Computed values

GGA-PBEsol run on ScCo2 [Fd-3m] finished: density of states within about 0.4 eV of the Fermi level = 1.220 states/eV per atom, spin polarisation near the Fermi level = -33.63 %, largest spin moment on one atom = 0.831 μB
GGA-PBEsol run on TiScN [Pnma, No. 62] finished: density of states within about 0.4 eV of the Fermi level = 0.778 states/eV per atom
r²SCAN run on ditungsten nitride (W2N) [P6_3/mmc, No. 194], neutral nitrogen vacancy, periodic cell with 24 atoms finished: density of states within about 0.4 eV of the Fermi level = 0.627 states/eV per atom
r²SCAN run on Ti3Ta5C8 [C222, No. 21], magnesium atom occupying a titanium lattice site (site 2 of 2), substitution level 1/6 finished: density of states within about 0.4 eV of the Fermi level = 0.261 states/eV per atom